{"formula": "zinc-blende GaAs", "sg": "F-43m", "xc": "r²SCAN", "lattice thermal conductivity in its best direction at 300 K by the Boltzmann equation in r2SCAN [W/(m K)]": 44.31, "rise in the lattice thermal conductivity in r2SCAN at 300 K with one isotope of each element [%]": 2.3}
{"formula": "AuIn intermetallic", "sg": "P6_3/mmc", "xc": "r²SCAN", "net magnetic moment [μB/atom]": 0.0}
{"formula": "Ti4WIr3 intermetallic", "sg": "Im-3m", "xc": "r²SCAN", "formation energy [eV/atom]": -0.8}
{"formula": "YMoB4 (yttrium molybdenum boride)", "sg": "Pbam", "xc": "AMSET without the carriers' screening of phonons (r2SCAN's bands fitted to HSE06's, with spin-orbit coupling)", "share of polar phonons in the pure crystal's scattering of holes at 900 K [%]": 84, "ratio of the best axis's peak power factor with holes at 900 K by AMSET to the worst axis's at that doping": 9.0, "peak power factor with holes at 900 K by AMSET along the best axis [μW/(cm K²)]": 181.9, "conductivity with 10¹⁹ holes per cm³ at 900 K by AMSET [S/cm]": 236, "mobility with 10¹⁹ holes per cm³ at 900 K by AMSET [cm²/(V s)]": 67}
{"formula": "orthorhombic perovskite InBiO3 (100) surface", "sg": "Pna2_1", "xc": "r²SCAN", "surface energy [J/m2]": 0.9}
{"formula": "chalcopyrite SnBeAs2", "case": "temperature: 300, mass of: Sn, mass: 72.6", "xc": "Boltzmann equation in r2SCAN+rVV10, with Sn's mass set to 72.6", "share of the lattice thermal conductivity that is tunnelling between modes at 300 K by the Boltzmann equation in r2SCAN, with one element's mass changed [%]": 0.48, "share of the heat-carrying phonons' scattering that is by four-phonon collisions at 300 K by the Boltzmann equation in r2SCAN, with one element's mass changed [%]": 6.8, "free path beyond which half of the heat is carried at 300 K by the Boltzmann equation in r2SCAN, with one element's mass changed [nm]": 275.3, "lattice thermal conductivity along a at 300 K by the Boltzmann equation in r2SCAN, with one element's mass changed [W/(m K)]": 32.73, "lattice thermal conductivity along b at 300 K by the Boltzmann equation in r2SCAN, with one element's mass changed [W/(m K)]": 32.73, "lattice thermal conductivity along c at 300 K by the Boltzmann equation in r2SCAN, with one element's mass changed [W/(m K)]": 27.70}
{"formula": "orthorhombic ZrCaO3", "xc": "Meep, on r2SCAN with the gap of HSE06", "wire-grid extinction ratio at 193 nm [dB]": 14.8, "wire-grid transmittance at 193 nm [%]": 23}
{"formula": "Cu2HgSiSeS3", "sg": "Cm", "xc": "HSE", "computed least direct gap [eV]": 1.46, "computed band gap with spin-orbit coupling [eV]": 1.46, "density [g/cm³]": 5.43, "energy above competing phases [meV/atom]": 19}
{"formula": "BeCdSi2P4", "sg": "I-4", "xc": "r²SCAN", "bulk modulus [GPa]": 90}
{"formula": "AgCd2AlSe4 (silver cadmium aluminum selenide)", "sg": "I-42m", "xc": "a model fitted to full electron-phonon transport (PBEsol, on bands fitted to HSE06's, with spin-orbit coupling)", "best power factor with holes, as a mean over directions, by a model fitted to full matrix elements [μW/(cm K²)]": 6.6}
{"formula": "BaNdGaO4 (barium neodymium gallium oxide)", "sg": "I4mm", "case": "(211) surface", "xc": "r²SCAN", "surface energy [J/m2]": 1.1}
{"formula": "Li12ZnNb14O42 (lithium zinc niobium oxide)", "sg": "P1", "xc": "r²SCAN", "density [g/cm³]": 4.73, "energy above competing phases [meV/atom]": 8, "cohesive energy [eV/atom]": 6.10}
{"formula": "InSCl", "sg": "P21/c", "case": "temperature: 300", "xc": "HSE06+D3", "lattice thermal conductivity along c at 300 K by the Boltzmann equation in HSE06 [W/(m K)]": 0.88}
{"formula": "Zr3SnO8 (zirconium tin oxide)", "sg": "P2", "case": "(010) surface", "xc": "GGA-PBEsol", "surface energy [J/m2]": 1.3}
{"formula": "Cu2Bi3Sb3O14", "sg": "R-3m", "xc": "r2SCAN+rVV10", "density [g/cm³]": 8.06, "energy above competing phases [meV/atom]": 56, "cohesive energy [eV/atom]": 4.31, "states at Fermi level [per eV per atom]": 0.10}
{"formula": "VB2O4", "sg": "P21/c", "xc": "r2SCAN+U", "density [g/cm³]": 3.88, "energy above competing phases [meV/atom]": 54}
{"formula": "calcite LuBO3", "sg": "R-3c", "xc": "r²SCAN", "density [g/cm³]": 6.89, "energy above competing phases [meV/atom]": 13, "cohesive energy [eV/atom]": 7.13, "measured": "LuBO3 (phase not stated): density = 6.9 g/cm³"}
{"formula": "ScSbSe", "sg": "P4/nmm", "xc": "r2SCAN+rVV10", "shear modulus [GPa]": 42, "Young's modulus [GPa]": 103}
{"formula": "RbUO3", "sg": "Pm-3m", "case": "temperature: 300", "xc": "Boltzmann equation in the hybrid HSE06", "remark": "without scattering by spins", "mean lattice thermal conductivity at 300 K by the Boltzmann equation in HSE06 [W/(m K)]": 5.88, "lattice thermal conductivity in its worst direction at 300 K by the Boltzmann equation in HSE06 [W/(m K)]": 5.88, "ratio of the best direction's lattice thermal conductivity to the worst's at 300 K by the Boltzmann equation in HSE06": 1.00}
{"formula": "CdIn5O8 (cadmium indium oxide)", "sg": "F-43m", "xc": "r²SCAN", "net magnetic moment [μB/atom]": 0.0}
{"formula": "Hf5Sb4 (hafnium antimonide)", "sg": "P6_3/mcm", "xc": "r²SCAN", "bulk modulus [GPa]": 118}
{"formula": "In3AgAs2Te2", "sg": "P-4m2", "xc": "Boltzmann equation in the hybrid HSE06", "remark": "k-mesh untested", "ratio of the best direction's lattice thermal conductivity to the worst's at 300 K by the Boltzmann equation in HSE06": 1.92, "lattice thermal conductivity in its worst direction at 300 K by the Boltzmann equation in HSE06 [W/(m K)]": 1.83, "mean lattice thermal conductivity in HSE06 at 300 K [W/(m K)]": 2.96}
{"formula": "Pm3CO2", "sg": "C2/c", "xc": "r²SCAN", "volume [Å³/atom]": 16}
{"formula": "AgZn2GaSe4 (silver zinc gallium selenide)", "sg": "I-42m", "case": "(102) surface", "xc": "r²SCAN", "ionization energy [eV]": 5.8}
{"formula": "ZnCN2", "sg": "I-42d", "xc": "r2SCAN's bands fitted to HSE06's (with spin-orbit coupling)", "band gap of the bands used, in HSE06 with spin-orbit coupling [eV]": 4.93}
{"formula": "BaGe6N8 (110) surface", "sg": "Imm2", "xc": "r²SCAN", "ionization energy [eV]": 4.5}
{"formula": "Ti3SnO8 (titanium tin oxide)", "sg": "P2", "xc": "GGA-PBEsol", "volume [Å³/atom]": 11}
{"formula": "Cr3Si", "sg": "Pm-3n", "xc": "r2SCAN, from the optical spectrum", "plasma energy of the free electrons [eV]": 4.21}
{"formula": "BeHgSi2N4 (100) surface", "sg": "I-4", "xc": "r²SCAN", "ionization energy [eV]": 5.5}
{"formula": "Cd4TeSe3", "sg": "R3m", "case": "temperature: 300", "xc": "HSE", "lattice thermal conductivity in its best direction at 300 K by the Boltzmann equation in HSE06 [W/(m K)]": 5.73, "mean lattice thermal conductivity with one isotope of each element at 300 K by the Boltzmann equation in HSE06 [W/(m K)]": 5.53, "share of the heat-carrying phonons' scattering that is by four-phonon collisions at 300 K by the Boltzmann equation in HSE06 [%]": 26.0, "free path beyond which half of the heat is carried at 300 K by the Boltzmann equation in HSE06 [nm]": 179.8, "lattice thermal conductivity along a at 300 K by the Boltzmann equation in HSE06 [W/(m K)]": 5.73, "lattice thermal conductivity along b at 300 K by the Boltzmann equation in HSE06 [W/(m K)]": 5.73}
{"formula": "Cu2Ga2SeS3", "sg": "C2", "case": "temperature: 300", "xc": "Boltzmann equation in the hybrid HSE06", "mean lattice thermal conductivity at 300 K by the Boltzmann equation in HSE06 [W/(m K)]": 8.06, "lattice thermal conductivity in its worst direction at 300 K by the Boltzmann equation in HSE06 [W/(m K)]": 7.30, "ratio of the best direction's lattice thermal conductivity to the worst's at 300 K by the Boltzmann equation in HSE06": 1.18, "mean width of the phonons, as a share of their frequency, at 300 K by the Boltzmann equation in HSE06 [%]": 3.08, "share of the lattice thermal conductivity that is tunnelling between modes at 300 K by the Boltzmann equation in HSE06 [%]": 1.72}
{"formula": "LiMnCl3", "sg": "C2/m", "xc": "r²SCAN", "volume [Å³/atom]": 21}